Calculated properties

LAK on r2SCAN geometries run on ZnSe (F-43m) with N on 1.56% of the Se sites (3.4×10²⁰ cm⁻³), periodic array of neutral dopants, at the undoped r2SCAN lattice, no spin-orbit coupling (remark: not checked against measurements) finished: number of free holes per dopant atom = 1
HSE06 on r2SCAN geometries run on GaAlAs2 in the P-4m2 structure with 6.25% substitution of Ga by Zn (6.8×10²⁰ cm⁻³), ordered alloy, periodic array of neutral dopants, at the undoped r2SCAN lattice, no spin-orbit coupling (remark: not checked against measurements) finished: number of free holes per dopant atom = 1, computed EC − EV of the undoped host = 1.825 eV
LAK on r2SCAN geometries run on F-43m ZnSe host with phosphorus incorporated at 3.12% of the selenium lattice positions (6.9×10²⁰ cm⁻³), periodic array of neutral dopants, at the undoped r2SCAN lattice, no spin-orbit coupling (remark: not checked against measurements) finished: number of free holes per dopant atom = 1
LAK on r2SCAN geometries run on F-43m InSb host with silicon incorporated at 3.12% of the antimony lattice positions (4.5×10²⁰ cm⁻³), periodic array of neutral dopants, at the undoped r2SCAN+rVV10 lattice, no spin-orbit coupling (remark: not checked against measurements) finished: number of free holes per dopant atom = 1